Cd diffusion within the Σ5 symmetric tilt grain boundary with (210) boundary plane and [001] tilt axis in fcc Cu | r2SCAN meta-GGA (remark: this method missed its lab check; may depend on the cell's width) | barrier to cadmium migration by an interstitial or interstitialcy mechanism along [001] 1.29 eV | barrier to cadmium migration by an interstitial or interstitialcy mechanism along [1-20] 1.29 eV
gaseous GaCl2(NMe2), name: dichloro(dimethylamido)gallium | CCSD(T)//ωB97X-D3(BJ) | vertical ionization energy 8.93 eV
Al7ScN8 (Cm), P_i, alloy with ordered site occupancies | DD-RSH-CAM (remark: a lower state may be missing; the guest may have taken a host atom's site; an unsure finite-size correction; this method missed its lab check) | transition level ε(5+/3+) measured from the VBM 1.88 eV | transition level ε(5+/3+) measured down from the CBM 4.13 eV
low quartz (SiO2), O_i, net spin moment: 1 μB for charge +1, 0 μB for charge 0, metastable defect configuration for charge +1 | r2SCAN meta-GGA (remark: such energies were too low in their lab check) | vertical luminescence energy for conduction-band electron capture, initial defect charge +1 4.58 eV | Franck-Condon photoionization energy for hole release from charge +1 2.03 eV
polar orthorhombic (Pca21) Hf0.5Zr0.5O2 with Sc on 6.25% of the cation sites and compensating vacancies on 1.56% of the O sites, (111) film at -3% biaxial strain, one quasi-random Hf15Zr15Sc2O63 cell, uniform polarization reversal with the polar and spacer layers swapping roles | r2SCAN meta-GGA (remark: not checked against measurements) | barrier height for polarization switching 39.5 meV per formula unit | energy of the polarization-reversed state with respect to the starting state, for a fixed dopant arrangement 20.3 meV per formula unit | c-axis spontaneous polarization, half the polarization change on switching 54.0 μC/cm²
gas-phase dissociative ionization e⁻ + InMe2(OSiH3) → InMe2 + SiH3O⁺ (rearranged) + 2 e⁻ | r2SCAN-D4//ωB97X-D3(BJ) (remark: not checked against measurements) | thermochemical threshold at 0 K 10.48 eV
AlN (P6_3mc), substitutional B on the Al site at the (10-10) IDB*, q = 0 | HSE06 on r2SCAN geometries (remark: not checked against measurements) | segregation energy at the site closest to the fault plane (negative = bound) -0.169 eV
third transition state in the aqueous cleavage of the V-O bond of VO(OH)2-OVO(OH)2 (a cluster model of V2O5) by H2O2 (keeping its O-O bond), 3 further explicit waters, etchant at 1 mol/L, a path on which the metal first binds the new group; at this point: V-O forms and H transfer | B3LYP-D4/C-PCM | length of the V–O bond to the leaving group 1.757 Å | magnitude of the imaginary vibrational frequency 108 cm⁻¹ | vanadium–oxygen separation along the forming bond 2.568 Å | angle between the forming bond and the leaving-group bond 138 degrees
diamond cubic Si (Fd-3m), Ru_Si, 1 × 10²⁰ neutral defects per cubic centimeter | r2SCAN + T-matrix and Boltzmann transport (remark: this method missed its lab check) | mean defect-induced phonon scattering rate at 1 THz 0.23 ns⁻¹ | mean defect-induced phonon scattering rate at 1.5 THz 1.6 ns⁻¹ | mean defect-induced phonon scattering rate at 2 THz 9.2 ns⁻¹ | mean defect-induced phonon scattering rate at 3 THz 300 ns⁻¹ | mean defect-induced phonon scattering rate at 4 THz 94 ns⁻¹ | mean defect-induced phonon scattering rate at 6 THz 84 ns⁻¹
Ta (Im-3m), freestanding 0.75-nm-diameter nanowire oriented along the [111] direction, 7 atoms per period | RPBE on rescaled r2SCAN geometries (remark: not checked against measurements) | energy per atom relative to the bulk crystal at 0 K 1.479 eV per atom | excess energy normalized by the nominal surface area at 0 K 2.41 J m-2
AgBa (Pnma), relaxed using the r2SCAN functional, b the shortest axis and a the longest | LAK + Boltzmann transport with a constant mean free path (remark: the same calculation in r2SCAN missed its lab check; the mean Hall coefficient's sign depends on the scattering that is assumed) | ordinary RH (B ∥ a, B → 0, 295 K) -1.20 ×10⁻¹⁰ m³/C | ordinary low-field Hall coefficient RH for B ∥ b at 295 K (negative for electrons) -7.55 ×10⁻¹⁰ m³/C | normal Hall coefficient at 295 K in a weak magnetic field parallel to c (negative for n-type conduction) -1.33 ×10⁻¹⁰ m³/C | ordinary ⟨RH⟩ (295 K, B → 0, orientation average) -3.36 ×10⁻¹⁰ m³/C
the gas-phase ion-pair formation e⁻ + SH(OMe) → SH⁻ + OCH3⁺ (rearranged) + e⁻ | r2SCAN-D4//ωB97X-D3(BJ) (remark: not checked against measurements) | thermochemical threshold at 0 K 7.53 eV